compound  symmetry  case  theory  remark  result
clean RuAl(110)  -  N atom (bonded to H and 2 C, and to Ru of the surface) of intact adsorbed HNEtMe, surface concentration Γ = 1.00 nm⁻²  r2SCAN on r2SCAN+rVV10 geometries  -  N Bader charge (ground state) -1.11 e; N Bader charge (core-hole state, incl. hole charge) -1.18 e; ΔN<sub>Bader</sub> of the adsorbate (core-hole state minus ground state, overestimates charge transfer) 0.41
HfZrO<sub>4</sub>  Pc, monoclinic  C substituting for O, polar orthorhombic phase, Hf and Zr in alternate (001) planes, charge -2, on the O site with 2 Hf at 2.12 to 2.24 Å and 2 Zr at 2.15 to 2.26 Å, atom: Zr with 1 C at 2.10 Å and 6 O at 2.11 to 2.32 Å, 2.1 Å from the defect  HSE06 ΔSCF on r2SCAN geometries  such values missed their lab check, which had only other elements  Zr 3d core-level shift (CLS) referenced to the ideal bulk crystal -1.73 eV
CoSi<sub>2</sub>  Fm-3m, cubic  interstitial Ag diffusion  r²SCAN  -  Bader charge on Ag at the saddle point -0.52 e; m_Ag at the TS 0.0 μB; relaxation volume at the saddle point 19.9 Å^3; shortest Ag–Si separation in the transition-state geometry 2.40 Å; shortest Ag–Co separation in the transition-state geometry 2.73 Å
first transition state for Ti–O bond cleavage in TiF<sub>3</sub>-OTi(OH)<sub>3</sub> (TiO<sub>2</sub> cluster model) by HF in water  -  3 further explicit waters, etchant at 1 mol/L, a path on which the metal first binds the new group; at this point: Ti-F forms and 2 H transfers  B3LYP-D4/C-PCM  -  Ti-O bond distance (bond to the leaving group) 1.795 Å; imaginary frequency magnitude 67 cm^-1; titanium–fluorine separation along the forming bond 2.835 Å; angle of the bond being formed to the leaving-group bond 74 °
gas-phase reaction Al(iPr)3 → AlH(iPr)2 + propene  -  -  transition-state theory on r2SCAN-D4//PBE0-D3(BJ)  not checked against measurements; the saddle lies below the separated products  decadic logarithm of k∞ in s⁻¹ at a temperature of 200 °C 1.4; decadic logarithm of k∞ in s⁻¹ at a temperature of 300 °C 3.3; decadic logarithm of k∞ in s⁻¹ at a temperature of 400 °C 4.7
Li3Pd  Fm-3m  r2SCAN structure  PBEsol + Boltzmann transport with a constant mean free path  not checked against measurements  [ρ(B) − ρ(0)]/ρ(0) (orbital, B ⊥ J, mean of three axes, Bλ = 100 T nm) 1.3 %; [ρ(B) − ρ(0)]/ρ(0) (orbital, B ⊥ J, mean of three axes, Bλ = 1000 T nm) 23 %; ordinary (orbital) longitudinal magnetoresistance averaged over three axes at a field–mean-free-path product of 100 T nm 0.35 %; ordinary (orbital) longitudinal magnetoresistance averaged over three axes at a field–mean-free-path product of 1000 T nm 5.2 %
phosphosilicate glass with one P to eight Si (modelled as Si32P4O74)  -  one NO molecule, at one cell's lowest site, centred 2.73 Å from the nearest atom of the undisturbed glass, closest contact N to O 2.63 Å  r2SCAN on r2SCAN+rVV10 geometries  not checked against measurements; the glass is a bond-switching model; the search can miss sites where the gas takes an electron or reacts  solution energy (relative to the free gas, negative if bound) -0.10 eV
dimerized 2×1 (100) surface of Si<sub>0.5</sub>Ge<sub>0.5</sub> with one hydrogen atom chemisorbed on each dimer atom  -  band of the Si-H stretch of SiH bonded to three Ge (one mode per cell) at the reacting site before the step Si-H* + HfCl4 → Si-HfCl3* + HCl, A<sub>cell</sub> = 1.2 nm²  r2SCAN+rVV10  one random arrangement of the alloy  harmonic wavenumber 2160 cm^-1; 0→1 transition wavenumber (Morse oscillator estimate) 2078 cm^-1; ν̃_harm with H replaced by ²H 1554 cm^-1
Ge-H scission by H2O (aq., Ge(SiH<sub>3</sub>)(OH)<sub>2</sub>-H cluster for SiGe)  -  3 additional explicit water molecules, pure water, associative mechanism  ωB97M-V/SMD//B3LYP-D4  this method missed its lab check  Gibbs free energy of the reactant complex relative to the separated reactants at 25 °C 12.4 kJ mol⁻¹; relative Gibbs energy of the intermediate adduct (25 °C, separated reactants taken as zero) 98.8 kJ mol⁻¹; Gibbs energy change from the separated reactants to transition state 2 (Ge–H bond scission accompanied by hydrogen transfer) at 25 °C 141.9 kJ mol⁻¹; ΔG of the product complex vs. separated reactants (25 °C) -8.3 kJ mol⁻¹
gas-phase reaction Fe(acnac)2 → Fe(acnac) + acnac  -  acnac: 4-methylamino-3-penten-2-onato  ωB97M-V//PBE0-D3(BJ)  not checked against measurements; a ground state's spin is unsure  bond dissociation enthalpy at 298 K 448.0 kJ mol⁻¹; ΔG (298 K, 1 bar) 386 kJ mol⁻¹; ΔG (500 K, 1 bar) 344 kJ mol⁻¹; ΔG (700 K, 1 bar) 302 kJ mol⁻¹
gas-phase oxidative addition of NH<sub>3</sub> to CuI to form CuH(NH<sub>2</sub>)I  -  -  ωB97M-V//ωB97X-D3(BJ)  -  Eckart tunneling correction factor at 100 °C for the highest transition state on the triplet path 8.4; Eckart tunneling correction factor at 200 °C for the highest transition state on the triplet path 3.2; Eckart tunneling correction factor at 300 °C for the highest transition state on the triplet path 2.1; Eckart tunneling correction factor at 400 °C for the highest transition state on the triplet path 1.7
a-InGaZnO<sub>4</sub>  -  Zn atom (neighbours O at 1.85, 1.91, 1.96 and 2.16 Å; nearest metal Zn at 2.75 Å; 2.4 Å from the defect) at an O vacancy (charge +2; the missing O was bonded to 1 In, 1 Ga and 1 Zn; nearest metals In at 2.1 Å, Ga at 2.3 Å, Zn at 2.4 Å, In at 3.0 Å and In at 3.4 Å)  HSE06 on r2SCAN geometries  such values missed their lab check; a learned potential made the glass  nuclear quadrupole coupling constant C_Q of ⁶⁷Zn 33.3 MHz; asymmetry η<sub>Q</sub> of the quadrupole coupling tensor 0.75
first intermediate in the aqueous cleavage of the Si-O bond of Si(OSiH3)2(NH2)-OSiH3 (a cluster model of silicon oxynitride) by water (helped by H3PO4)  -  3 further explicit waters, etchant at 1 mol/L, associative path; at this point: adduct  B3LYP-D4/C-PCM  -  Si-O bond distance (bond to the leaving group) 1.632 Å
gaseous Sn(nBu)Cl3  -  name: butyltrichlorotin  binary-encounter-Bethe (BEB) theory on Hartree-Fock orbitals with an ωB97M-V threshold  not checked against measurements  electron-impact ionisation rate coefficient for Maxwellian electrons at kT = 2 eV 2.9e-16 m³/s; electron-impact ionisation rate coefficient for Maxwellian electrons at kT = 3 eV 3.1e-15 m³/s; electron-impact ionisation rate coefficient for Maxwellian electrons at kT = 5 eV 2.5e-14 m³/s; electron-impact ionisation rate coefficient for Maxwellian electrons at kT = 10 eV 1.4e-13 m³/s
the gas-phase reaction MoO2Br2 + cyclo[NHSiH2NHSiH2] → MoO2(NHSiH2NHSiH2Br)Br  -  second reactant: a molecular model of a silazane ring of two Si; surface modeled: silicon nitride  transition-state theory with Eckart tunneling on ωB97M-V//ωB97X-D3(BJ)  not checked against measurements; a structure keeps a stray imaginary mode; overstated, as the saddle lies below the reactants  log10 of the high-pressure-limit rate constant (cm³ molecule⁻¹ s⁻¹) at 100 °C -15.7; log10 of the high-pressure-limit rate constant (cm³ molecule⁻¹ s⁻¹) at 200 °C -15.7; log10 of the high-pressure-limit rate constant (cm³ molecule⁻¹ s⁻¹) at 300 °C -15.7; log10 of the high-pressure-limit rate constant (cm³ molecule⁻¹ s⁻¹) at 400 °C -15.7
ring-opening step cyclo[C(O)CCHCHCCHCHCH<sub>2</sub>]* -> CCHCHCCHCHCH<sub>2</sub>CO* on the Rh(211) surface  -  -  RPBE//rev-vdW-DF2  -  forward activation barrier from the adsorbed reactant 0.34 eV
SiO<sub>2</sub> glass with six Si atoms per OH group (represented by Si<sub>36</sub>O<sub>75</sub>H<sub>6</sub>)  -  reaction Si-OH + HF → Si-F + H2O of one molecule with one Si-OH bond, local geometry of one site picked for a low-energy final state: 1.6 Å bond from the attacked Si (4 O ligands) to the leaving O (bound to 1 H and 1 Si, 118° apart)  r2SCAN+rVV10  this method missed its lab check on reaction energies; the glass is a bond-switching model  free energy change of the reaction at 25 °C with the by-product evolved as gas and every gaseous species at 1 bar -0.41 eV; free energy change of the reaction at 400 °C with the by-product evolved as gas and every gaseous species at 1 bar -0.46 eV; free energy change of the reaction at 900 °C with the by-product evolved as gas and every gaseous species at 1 bar -0.50 eV
zinc-blende AlP  -  Zn substituting for Al  HSE  may be too deep; not checked against measurements  acceptor ionization energy (0/−) 0.42 eV; transition level ε(0/−) measured down from the CBM 1.86 eV
wurtzite Al0.75Sc0.25N with Zr on 6.25% of the cation sites and compensating vacancies on 2.08% of the cation sites  -  (0001) film at -1% biaxial strain, one quasi-random Al32Sc12Zr3N48 cell  r2SCAN+rVV10  not checked against measurements  static k value perpendicular to the c-axis at fixed strain 9.53; static dielectric constant along c at fixed strain 14.51
vacant O site in amorphous In–Zn oxide (In:Zn = 1:1)  -  -  HSE06 (relaxed in HSE06) + transition-state theory with r2SCAN prefactors  a learned potential made the glass; not checked against measurements  standard deviation over samples of the activation energy of the defect's diffusivity at charge +2, 100 to 400 °C 0.18 eV
amorphous In-Ga-Zn oxide (In:Ga:Zn = 1:2:1)  -  O atom (bonded to 2 In and 1 Ga at 1.83 to 2.13 Å), defect-free, quenched sample 2  r²SCAN  such values missed their lab check; a learned potential made the glass  ¹⁷O C_Q 5.10 MHz; asymmetry η<sub>Q</sub> of the quadrupole coupling tensor 0.58
α-cristobalite SiO<sub>2</sub>(101) slab with a single-silanol surface coverage of 4.9 per nm²  -  ordered monolayer of the silanetriol C10H7F17O3Si (O-H* + R-Si(OH)3 → O-Si(OH)2R* + H2O, R = 1H,1H,2H,2H-perfluorodecyl), areal density 2.45 nm⁻², 1-molecule supercell  rev-vdW-DF2  this kind of calculation missed its lab check; such tilts were far too large; the silanes aren't cross-linked  chain tilt angle from the surface normal 50 °
polar orthorhombic (Pca21) Hf0.25Zr0.75O2 with Ce on 3.12% of the cation sites  -  stress-free, one quasi-random Zr24Hf7CeO64 cell  HSE  not checked against measurements  lattice constant a 5.272 Å; lattice parameter b 5.065 Å; lattice constant c 5.091 Å
the reaction MoH2(EtCp)2* → MoH(EtCp)2* + H* on Mo(110)  -  -  r2SCAN+rVV10//rev-vdW-DF2  the same calculation in rev-vdW-DF2 missed its lab check; it probably has a faster way to split  forward activation barrier from the adsorbed reactant 0.18 eV; TS energy vs. gas-phase reactant -5.05 eV
reaction [La(H<sub>2</sub>O)<sub>9</sub>]³⁺ + C<sub>5</sub>H<sub>7</sub>O<sub>2</sub>⁻ ⇌ [La(C<sub>5</sub>H<sub>7</sub>O<sub>2</sub>)(H<sub>2</sub>O)<sub>7</sub>]²⁺ + 2 H<sub>2</sub>O in aqueous solution  -  ligand, in any protonation state: acetylacetonate  ωB97M-V/C-PCM//B3LYP-D4 with no outer waters  the same calculation in ωB97M-V/SMD missed its lab check  log stability constant (log₁₀ K) at 25 °C 19.7
clean TiN(100)  -  surface Ti atom (bonded to 5 N and H, and to C of the adsorbate; 0.1 Å below the adsorbate-free surface's top heavy atom) beside intact adsorbed (benzene)(1,3-cyclohexadiene)ruthenium, surface concentration Γ = 0.86 nm⁻²  PBEsol ΔSCF on r2SCAN+rVV10 geometries  its lab check passed, but had no case like this; partly dissociated, with a bond stretched by over 18%  ΔBE(Ti 2p3/2) vs. the substrate peak 0.17 eV
gaseous PbBr  -  name: lead monobromide  binary-encounter-Bethe (BEB) theory on Hartree-Fock orbitals with an ωB97M-V threshold  not checked against measurements; too low, as an outer core shell is left out  total electron impact ionisation cross-section at 8 eV 0.150 Å²; total electron impact ionisation cross-section at 10 eV 0.652 Å²; total electron impact ionisation cross-section at 12 eV 1.65 Å²; total electron impact ionisation cross-section at 15 eV 3.44 Å²; total electron impact ionisation cross-section at 20 eV 5.69 Å²; total electron impact ionisation cross-section at 30 eV 8.01 Å²
amorphous In2O3  -  In atom (bonded to 6 O; 2.66 Å from the defect) (the higher in coupling of 2 such) at an O vacancy holding two H (charge +2; as one H on metal and a hydroxyl; the missing O was bonded to 4 In; nearest metals In at 2.0 Å, In at 2.3 Å, In at 2.4 Å, In at 3.0 Å and In at 3.7 Å)  LAK on r2SCAN geometries  such values missed their lab check, which had only other elements; a learned potential made the glass  ¹¹⁵In quadrupolar coupling constant C_Q 217 MHz
the gas-phase ligand exchange MoI4 + Al(CH3)3 → Mo(CH3)I3 + Al(CH3)2I  -  -  PBE0-D3(BJ)//ωB97X-D3(BJ)  not checked against measurements  reaction enthalpy ΔH<sub>r</sub> (298 K) -28.2 kJ mol⁻¹
wurtzite AlN  P63mc  Na on Al's site, in its lowest form at each charge  HSE  not checked against measurements  ε(-1/-2) − E<sub>VBM</sub> at ΔV/V = -1.5% (hydrostatic) 1.842 eV; ε(-1/-2) − E<sub>VBM</sub> at ΔV/V = +1.5% (hydrostatic) 1.827 eV; (-1/-2) charge transition level above the VBM at -2% biaxial strain in the (001) plane 2.098 eV; (-1/-2) charge transition level above the VBM at +2% biaxial strain in the (001) plane 1.570 eV; CTL (-1/-2) from the valence band edge at -1% strain, [100] uniaxial loading, most favourable orientation 1.894 eV; CTL (-1/-2) from the valence band edge at +1% strain, [100] uniaxial loading, most favourable orientation 1.798 eV
CH<sub>3</sub> substituting for S in freestanding monolayer 2H-WS<sub>2</sub>  -  -  r2SCAN+rVV10 with spin–orbit coupling  the same atoms are lower as another defect; such values missed their lab check  transition level ε(+/0) measured from the VBM 0.82 eV; donor ionization energy (+/0) 0.89 eV; (+1/0) transition level referenced to vacuum -4.90 eV; acceptor ionization energy (0/−) 1.67 eV; transition level ε(0/−) measured down from the CBM 0.04 eV; (0/-1) transition level referenced to vacuum -4.05 eV
bilayer-stepped 4H-SiC(000-1), otherwise H-saturated  -  reaction SiCl3CH3(g) → SiCl2CH3* + Cl* (dissociative adsorption; SiCl2CH3 goes to the C atom and Cl to the Si atom) at an atom of a step's edge and a top atom bonded to it (bare Si and bare C), lateral cell area of 2.62 nm²  rev-vdW-DF2//r2SCAN+rVV10  r2SCAN+rVV10 missed its lab check on barriers  ΔE‡ (from the adsorbed state) 0.18 eV; transition-state energy relative to the separated reactants -0.34 eV; backward reaction barrier 2.74 eV; overall activation energy, largest rise from any state to a later one 0.18 eV